InAlN₂ (P3m1), uniaxial strain ε = -1.5% along [0001] by CHGNet 0.3.0+D3(BJ) (machine-learned potential) → strain energy per atom 1.787 meV/atom, uniaxial normal stress (compression negative) -2.962 GPa
PtBi2 (P31m), -2% biaxial strain in the (0001) plane by PET-MAD-S 1.6 (machine-learned potential) → strain energy per atom 5.120 meV/atom, direction-averaged in-plane stress σip (positive for tension) -1.587 GPa
SrPbTi2O6 (I-42m), +4.5% biaxial strain in the (001) plane, other dimensions held by PET-OMAD-S (machine-learned potential) → strain energy per atom 53.34 meV/atom, direction-averaged in-plane stress σip (positive for tension) 14.54 GPa
Y₃InN₄ (R3̄m), biaxially strained by -1.2% in the (0001) plane by GGA-PBE → strain energy per atom 4.734 meV/atom, direction-averaged in-plane stress σip (positive for tension) -4.505 GPa
Ge₂SiN₄ (Pm), shear strain of +1.2% between the [001] and [010] directions by GGA-PBEsol → strain energy per atom 0.376 meV/atom, shearing stress (τ) 0.859 GPa
SnSi7Ge8 (P-4m2), +1.5% shear strain between [001] and [100] by PET-OMAD-S (machine-learned potential) → strain energy per atom 0.755 meV/atom, shearing stress (τ) 0.733 GPa
indium(III) arsenide, biaxially strained by +3% in the (110) plane by r²SCAN+D4 → strain energy per atom 17.33 meV/atom, direction-averaged in-plane stress σip (positive for tension) 3.227 GPa
Ag3Cu3Sn2 (Pmm2), -0.75% biaxial strain in the (100) plane by GGA-PBEsol (remark: doubtful) → strain energy per atom 0.554 meV/atom